Simulation summary

Task: estimate the DFT-PBEsol result for Li2TaNbO6 (R3) (R3 order with 54% unlike pairs).
Answer: energy relative to the R3 order with 100% unlike pairs 89.34 meV/atom

Q: What does MACE-MPA-0+D3(BJ) (machine-learned potential) give for Sc2AlBiO6 (R3) (R3 order with 25% unlike pairs)?
A: The energy relative to the R3 order with 100% unlike pairs is -39.10 meV/atom.